| compound | space group | system | functional | result |
|---|---|---|---|---|
| Cu1 Ga1 Mg1 Ti1 | Pmmm | - | PBEsol | density of states within about 0.2 eV of the Fermi level 0.586 states/eV per atom; mean Fermi velocity 3.828 10⁵ m/s; shear modulus (Hill average) 43.71 GPa; Young's modulus (Hill average) 114.7 GPa; Poisson's ratio (Hill average) 0.312; longitudinal speed of sound in a polycrystal 5.350 km/s |
| TaPt3 | Pm-3m | +1% biaxial strain in the (110) plane | optB88-vdW | density of states within about 0.2 eV of the Fermi level 1.317 states/eV per atom; mean Fermi velocity 2.458 10⁵ m/s |
| SnTi2Se6 | C2/m | - | rev-vdW-DF2 | density of states within about 0.2 eV of the Fermi level 0.344 states/eV per atom |
| Al3 C2 Hf1 N2 | C2/m | lattice fixed to that of HfMo3C2N2 | r2SCAN | density of states within about 0.2 eV of the Fermi level 0.223 states/eV per atom |
| Al1 As2 B4 Sb3 | R3m | - | r²SCAN-L | density of states within about 0.2 eV of the Fermi level 0.167 states/eV per atom |
| Hf1 Nb4 Ta3 | Cmmm | - | MS-PBEl | density of states within about 0.2 eV of the Fermi level 1.562 states/eV per atom |
| Ag1 Pd1 Pt1 Zn1 | I4/mmm | - | r2SCAN | density of states within about 0.2 eV of the Fermi level 0.301 states/eV per atom; shear modulus (Hill average) 45.20 GPa; Young's modulus (Hill average) 124.0 GPa; elastic constant C11 216.2 GPa; elastic constant C12 111.5 GPa; elastic constant C13 152.3 GPa |
| LaCuO3 | R-3c | -3% uniaxial strain along [0001] | WC | density of states within about 0.2 eV of the Fermi level 0.273 states/eV per atom |